Ti (P63/mmc), Si migration by the interstitial mechanism; r2SCAN (remark: not checked against measurements; activation energies built on it missed their lab check); migration barrier in all three dimensions: 0.25 eV